We ran HSE06 on ScTe5 (space group Cmcm) and found that its net magnetic moment μ is 0.00 μ_B/atom. When marcasite LiO2 is calculated with r2SCAN, the largest atom-resolved magnetic moment is 0.27 μ_B, the saturation magnetization is 0.00 T and the E(lowest non-FM order) − E(FM) is -19 meV per magnetic atom. We ran r2SCAN on the (0001) surface of Zr2TaFe8Al (space group R3m) (remark: on the Fe side of (0001), with the saddle 0.08 eV below the gas) and found that its dissociative adsorption barrier of gas-phase NH3 (r2SCAN) is 0.00 eV. We ran r2SCAN on MgZr2Cu (space group P4mm) and found that its density is 5.63 g/cm^3, its E_compound − E_competing phases is 33 meV per atom, its atomisation energy per atom is 4.32 eV atom⁻¹ and its DOS(EF) is 0.48 per eV per atom. We ran r2SCAN+rVV10 on La5Te5S2(2 0 -3) (space group C2/m) and found that its surface energy γ is 0.62 J/m2. We ran r2SCAN on B2 ScCd (spin-paired calculation) and found that its formation energy is -0.33 eV atom⁻¹. We ran HSE06 on Be35NbO36 (space group P1) and found that its calculated energy band gap is 1.95 eV. When Hf2Ga2Al (space group Fdd2) is calculated with r2SCAN, the net magnetic moment μ is 0.00 μ_B/atom. When monoclinic beta-MoO3 is calculated with r2SCAN+U, the density is 4.54 g/cm^3 and the E_compound − E_competing phases is -37 meV per atom. When MoO3 (Pnma) is measured, the density is 4.69 g/cm³ (298 K). When La3Co2Sn7 (space group Cmmm) is calculated with r2SCAN+rVV10, the rigidity modulus is 42 GPa and the elastic modulus is 106 GPa. When HfZnAl(3 1 1) (space group Cmmm) is calculated with r2SCAN, the surface energy γ is 1.74 J/m2. We ran r2SCAN+rVV10 on La2MoO6 (space group I4_1/acd) and found that its formation energy is -3.22 eV atom⁻¹. When CaCd2As2 (space group P-3m1) is calculated with r2SCAN, the K0 is 55 GPa. We ran r2SCAN on Ag6(TeO6)(O2) (space group R-3) and found that its largest atom-resolved magnetic moment is 0.34 μ_B, its saturation magnetization is 0.00 T and its E(lowest non-FM order) − E(FM) is -13 meV per magnetic atom. When Ir7WN16 (space group P1) is calculated with r2SCAN, the density is 13.09 g/cm^3, the E_compound − E_competing phases is 379 meV per atom and the atomisation energy per atom is 5.30 eV atom⁻¹. We ran the study of adsorption in HSE06+D4 (starting from r2SCAN's structures) on klockmannite CuSe(0001) (space group P6_3/mmc) and found that its H adsorption energy (HSE06+D4) is 0.55 eV. When interstitial silver in Zn2TiO4 (space group Imma) is calculated with the study of a defect (r2SCAN, against HSE06's band edges, with one trapped carrier's self-interaction removed), the defect formation energy at mid-gap under the most favorable growth conditions is 2.96 eV and the interstitial formation energy at mid-gap (elemental reference) is 2.96 eV. When SrAu3In3 (space group Pmmn) is calculated with r2SCAN, the K0 is 72 GPa. We ran r2SCAN on HoRh2Si2(1 0 5) (space group I4/mmm) and found that its WF is 3.98 eV. We ran r2SCAN+rVV10 on ordered Hf2In2.5Al0.5(1 3 0) (space group P4/m) and found that its surface energy γ is 1.61 J/m2. We ran r2SCAN+U on the (001) surface of Fe4Ti2O9 (space group P1) (on: anion) and found that its anion-site hydrogen adsorption energy ΔE_ads is 0.38 eV. When Ga2SnO4 (space group Ama2) is calculated with HSE06, the V/N is 15.1 A^3/atom. When TaV2O6 (space group P1) is calculated with HSE06, the formation energy is -2.73 eV atom⁻¹. We ran r2SCAN on Sc2HfN3(0 0 1) (space group I4/mmm) (remark: on (001), with the saddle 0.02 eV below the gas) and found that its dissociative adsorption barrier of gas-phase NH3 (r2SCAN) is 0.00 eV.